| Formula | Case | Theory | Remark | Result |
|---|---|---|---|---|
| pristine Mo(110) | (tert-butylimido)tris(dimethylamido)tantalum adsorbed on a full inhibitor layer of butanethiol (bound by BuSH → C4H9S* + ½ H2; 5.9 per nm²), 1.54 nm² supercell | transition-state theory on optB88-vdW//r2SCAN+rVV10 | not checked against measurements; with estimated vibrations | log10 of the rate constant of molecular desorption in s⁻¹ (150 °C) 11.0; log10 of the rate constant of molecular desorption in s⁻¹ (250 °C) 12.7 |
| amorphous HfO$_2$ with 6.7 OH/nm² | reaction O-H* + InMe3 → O-InMe2* + CH4 (InMe3 = trimethylindium) at a full inhibitor layer of (dimethylamino)trimethylsilane (bound by SiMe3(NMe2) + H* → SiC3H9* + C2H7N; 2.5 per nm²), in-plane cell area 1.19 nm², pressure of the gas 10 Pa | transition-state theory on rev-vdW-DF2//r2SCAN+rVV10 | not checked against measurements; one patch of a glass that a learned potential made; with estimated vibrations | log10 of the net rate per site in s⁻¹, ignoring competing reactions (150 °C) -5.2; log10 of the net rate per site in s⁻¹, ignoring competing reactions (250 °C) -4.9; log10 of the net rate per site in s⁻¹, ignoring competing reactions (350 °C) -4.7 |